{"formula": "Ti2RuGa3", "sg": "P6_3/mmc", "xc": "r²SCAN", "first-neighbor distance r(Ga–Ga) [Å]": 2.48, "dNN(Ru–Ga) [Å]": 2.53, "dNN(Ti–Ga) [Å]": 2.86}
{"formula": "HgPuO4", "sg": "P21/c", "xc": "r2SCAN+U", "dNN(Pu–O) [Å]": 1.86, "dNN(Hg–O) [Å]": 2.00}
{"formula": "Ni4Co2PdSe12", "sg": "C2/m", "xc": "r2SCAN+rVV10", "dNN(Co–Se) [Å]": 2.32, "dNN(Ni–Se) [Å]": 2.32, "dNN(Pd–Se) [Å]": 2.45}
{"formula": "Sc3AgC", "sg": "I4/mcm", "xc": "r²SCAN", "dNN(Sc–C) [Å]": 2.28, "dNN(Sc–Ag) [Å]": 2.91}
{"formula": "V5RhPt4", "sg": "P4/mmm", "xc": "r²SCAN", "dNN(V–Rh) [Å]": 2.64, "first-neighbor distance r(Pt–Pt) [Å]": 2.71, "first-neighbor distance r(V–V) [Å]": 2.71}
{"formula": "VCu2Zn3", "sg": "P4/mmm", "xc": "r²SCAN", "dNN(Cu–Zn) [Å]": 2.56, "first-neighbor distance r(V–V) [Å]": 2.68}
{"formula": "Rb4AgAuSb2", "sg": "C2/m", "xc": "r2SCAN+rVV10", "dNN(Au–Sb) [Å]": 2.66, "dNN(Ag–Sb) [Å]": 2.68, "first-neighbor distance r(Rb–Rb) [Å]": 3.68}
{"formula": "Li6CoOF6", "sg": "C2/m", "xc": "r2SCAN+U", "dNN(Li–F) [Å]": 1.97, "dNN(Co–O) [Å]": 2.03}
{"formula": "TiMn2AlC2", "sg": "P6_3/mmc", "xc": "r²SCAN", "dNN(Mn–C) [Å]": 1.94, "dNN(Ti–C) [Å]": 2.16, "dNN(Mn–Al) [Å]": 2.71}
{"formula": "Mo2Fe", "sg": "I4/mcm", "xc": "r²SCAN", "first-neighbor distance r(Fe–Fe) [Å]": 2.43, "dNN(Mo–Fe) [Å]": 2.54}
{"formula": "Li2AgAl2", "sg": "R-3m", "xc": "r²SCAN", "first-neighbor distance r(Li–Li) [Å]": 2.66, "dNN(Ag–Al) [Å]": 2.68}
{"formula": "Ba2ZrMoO6", "sg": "I4/mmm", "xc": "r2SCAN+U", "dNN(Mo–O) [Å]": 2.02, "dNN(Zr–O) [Å]": 2.09, "dNN(Ba–O) [Å]": 2.91}
{"formula": "ZrTaAs", "sg": "Pnma", "xc": "r²SCAN", "dNN(Ta–As) [Å]": 2.62, "dNN(Zr–As) [Å]": 2.77}
{"formula": "NaSr2LaS4", "sg": "P2/m", "xc": "r2SCAN+rVV10", "dNN(La–S) [Å]": 2.87, "dNN(Na–S) [Å]": 2.92, "dNN(Sr–S) [Å]": 2.96}
{"formula": "CsYCoSe3", "sg": "Cmcm", "xc": "r2SCAN+rVV10", "dNN(Co–Se) [Å]": 2.41, "dNN(Y–Se) [Å]": 2.84, "dNN(Cs–Se) [Å]": 3.59}
{"formula": "NiCo2Se6", "sg": "C2/m", "xc": "r2SCAN+rVV10", "dNN(Co–Se) [Å]": 2.35, "dNN(Ni–Se) [Å]": 2.36}